DFT results

## CsTi2OTe2 (space group No. 123)
LDA results
R(58.4 nm) from TDDFT: 6.4 %
R(30.4 nm) from TDDFT: 0.44 %
attenuation length at a wavelength of 58.4 nm from time-dependent DFT: 18.1 nm
attenuation length at a wavelength of 30.4 nm from time-dependent DFT: 19.2 nm

## half-Heusler ScPtSb
r2SCAN results
R(58.4 nm) from TDDFT: 3.6 %
R(30.4 nm) from TDDFT: 1.66 %
attenuation length at a wavelength of 58.4 nm from time-dependent DFT: 21.0 nm
attenuation length at a wavelength of 30.4 nm from time-dependent DFT: 10.5 nm

## Sr2ZrNbO6 (space group No. 14)
r2SCAN results
R(58.4 nm) from TDDFT: 3.1 %
R(30.4 nm) from TDDFT: 2.72 %
attenuation length at a wavelength of 58.4 nm from time-dependent DFT: 12.9 nm
attenuation length at a wavelength of 30.4 nm from time-dependent DFT: 10.7 nm